* KTP-type RTP, point defect N_O, at (0.11, 0.81, 0.53), Wyckoff 4a: r2SCAN with HSE06 band edges transition level above valence band (+3/+2) 0.59 eV, transition level below conduction band (+3/+2) 4.20 eV, transition level above valence band (0/-1) 2.36 eV, transition level below conduction band (0/-1) 2.43 eV
* BeAl2SiN4 (I-42m), point defect Al_Si: r2SCAN with HSE06 band edges (remark: further charges may be stable) transition level above valence band (0/-1) 0.90 eV, transition level below conduction band (0/-1) 3.79 eV
* c-diindium trioxide, point defect Si_In, at (0, 0, 0), Wyckoff 8a: HSE06 (remark: further charges may be stable) transition level above valence band (+1/0) 2.57 eV, transition level below conduction band (+1/0) 0.03 eV
* cubic scandium sesquioxide, point defect V_Sc, at (0, 0, 0), Wyckoff 8a: r2SCAN with HSE06 band edges transition level above valence band (-2/-3) 1.71 eV, transition level below conduction band (-2/-3) 3.99 eV